Simulation summary

[NbO(OH)3(H2O)2] in aqueous solution, octahedral coordination, spin singlet by B3LYP-D4/C-PCM with 12 explicit outer waters => average niobium–oxo bond length 1.760 angstrom, average niobium–hydroxide bond distance 1.970 angstrom, ⟨r(Nb–OH2)⟩ 2.338 angstrom, mean H-bond count with outer waters (solute as donor) 7, mean number of hydrogen bonds donated to the solute by outer-shell water molecules 5.5